Computed values

## methylated a-SiO2 representing SiOCH, with surface densities of 2.8 nm⁻² for Si-CH3 and 1.4 nm⁻² for OH, reaction O-H* + MoO2Cl2 → O-MoO2Cl* + HCl at a full inhibitor layer of trimethoxy(propyl)silane (bound by Si(nPr)(OMe)3 + H* → SiC5H13O2* + CH4O; 0.7 per nm²), 1.45 nm² cell, gas at 10 Pa
transition-state theory on r2SCAN+rVV10 results
remark: not checked against measurements; one patch of a glass that a learned potential made; the slab may have a lower form; with estimated vibrations
Arrhenius activation energy of the reaction from the adsorbed state (400 °C): 1.18 eV
log10 of the prefactor of the reaction from the adsorbed state in s⁻¹ (400 °C): 13.2
log10 of the rate constant of the reaction from the adsorbed state in s⁻¹ (400 °C): 4.4
log10 of the reverse rate constant in s⁻¹ (400 °C): 8.3
log10 of the reaction probability per collision (400 °C): -9.7